RPBE gives F2HfN2V (space group Pm, #6) (+1.5% shear strain between [100] and [010]) an electronic density of states near the Fermi level (within about 0.2 eV) of 0.384 states/eV per atom, a DOS spin polarization near EF of 100 % and a maximum local spin moment of 1.049 μ_B.
DFT-PBEsol gives GaLuO3 (space group P63/mmc, #194) (+0.5% biaxial strain in the (0001) plane) a min. optical phonon freq. at Γ (imag. as negative) of 70.39 cm⁻¹.
DFT-PBEsol gives Br4Cu3F2 (space group I4/mmm, #139) (remark: doubtful: it includes the strain energy of another functional's geometry) an enthalpy of formation of -0.72 eV per atom.
DFT-PBE predicts that a 2D sheet of BiBr3 has a calculated electronic band gap of 2.97 eV.